r²SCAN+U predicts that monoclinic Ca3MnFe2O8 in P21 has a magnetization M of 0.0 μ_B/atom.
r²SCAN shifted to the HSE06 gap predicts that monoclinic NaGdSiS4 in P21 has a direct-transition absorption onset at α = 1 × 10⁴ cm⁻¹ of 3.87 eV, a calculated blueshift of the absorption onset from the bandgap of 0.14 eV, a direct-transition absorption onset at α = 10 × 10⁴ cm⁻¹ of 4.47 eV, a direct absorption coefficient at 589 nm of 0.00 per μm and a maximum theoretical PV efficiency for a 0.5-micrometer-thick absorber (direct absorption only) of 0.1 %.
HSE06 hybrid DFT predicts that tetragonal Hg2TeS in I-42d has a calculated band gap including spin-orbit coupling of 0.00 eV.
r2SCAN meta-GGA predicts that monoclinic MgHf2Zr2 in C2/c has a bare conduction-electron plasma energy E_p of 2.28 eV, a lowest of the three principal unscreened plasma energies of 2.14 eV, a first (lowest) plasmon energy of 15.74 eV, an absorptance averaged over the solar spectrum in the opaque limit of 40 %, a visible light transmittance of a 10 nm film of 20 % and an energy width ΔE of the hyperbolic window of 0.00 eV.
r2SCAN meta-GGA gives BaAcTcN4 in P21/m an electron effective mass m* of 1.10 m₀.
r²SCAN+U predicts that trigonal TlZnCrF6 in P312 has a volume magnetization μ_0M of 0.24 T.
r²SCAN+rVV10 predicts that the 121Sb Mössbauer spectrum of Sb4O5Cl2 in P21/c has a site-averaged isomer shift δ_IS (rel. to InSb) of -5.04 mm/s.
r²SCAN shifted to the HSE06 gap predicts that monoclinic Pu2(CN2)3 in C2/m has a refractive index for 589 nm light polarised parallel to the a-axis of 1.91, a refractive index along the b axis at 589 nm of 1.94 and an index of refraction at 589 nm for light polarized perpendicular to the ab-plane of 2.76.
r2SCAN meta-GGA gives orthorhombic ScZr2NiCu2Al3 in Amm2 a L* (CIELAB colour) of 77, a colour parameter a* of 1, a color parameter b* of 0.00 and a C* value in CIELAB color space of 1.
r²SCAN + SOC gives tetragonal TiCo2Au in P4/mmm an anisotropy constant K of -1.53 MJ/m³, a magnetic anisotropy energy (MAE) of -0.17 meV per magnetic atom and a net spin magnetization of 0.23 T.
r²SCAN+rVV10 gives monoclinic MgIn2Bi2 in Cm an imaginary part of the interband dielectric function at 3 eV of 18 and an imaginary part of the interband dielectric function at 5 eV of 4.0.
r2SCAN meta-GGA predicts that orthorhombic Y2Co2GeC in Immm has a density of states at the Fermi energy of 0.23 per eV per atom.
r²SCAN+rVV10 predicts that monoclinic La2Se3 in P21/m has a density-of-states mass of conduction electrons of 0.60 m₀, a N_C (300 K) of 1.2e+19 per cm³, a CB1–CB2 separation of 0.68 eV, a hole effective mass of 0.96 m₀, a m_dh* of 2.0 m₀ and a N_v at room temperature of 7.1e+19 per cm³.
r2SCAN meta-GGA predicts that rhombohedral CaRh2PdGa4 in R-3m has an electric field gradient V_zz at Ca of 0.48 ×10²¹ V/m², an asymmetry parameter of the electric field gradient at Ca of 0.00, an abs(C_Q) for Ca of 0.473 MHz, a highest zero-field quadrupole resonance frequency of the Ca nuclei of 0.101 MHz, an electric field gradient V_zz at Rh of -0.63 ×10²¹ V/m² and an asymmetry parameter of the electric field gradient at Rh of 0.00.
r²SCAN+rVV10 predicts that monoclinic Ba6P2N in P21/c has an energy above the convex hull of 16 meV atom⁻¹, a cohesive energy (E_coh) of 3.71 eV atom⁻¹ and a crystal density of 4.70 g/cc.
r2SCAN meta-GGA predicts that orthorhombic Sr3Ag4Sn4 in Immm has a calculated band gap including spin-orbit coupling of 0.00 eV.